Computed values

beta-Li$_{3}$Sb, in the unit cell of Li$_{3}$Bi by PET-OMat-S (machine-learned potential) (remark: without LO-TO splitting) → ω$_{max}$(Γ) 299 1/cm
SrSnBr4 (P4/nmm) by MACE-MPA-0+D3(BJ) (machine-learned potential) (remark: without LO-TO splitting) → ω$_{max}$(Γ) 208 1/cm
orthorhombic ordered AlP$_{0.875}$As$_{0.125}$ (Pmm2) by MACE-MPA-0 (machine-learned potential) (remark: without LO-TO splitting) → ω$_{max}$(Γ) 460 1/cm
cubic ordered Sn$_{0.5}$Si$_{0.5}$O$_{2}$ (F$\bar{4}$3m), under an applied pressure of 1.5 GPa by PBEsol (remark: without LO-TO splitting) → ω$_{max}$(Γ) 1102 1/cm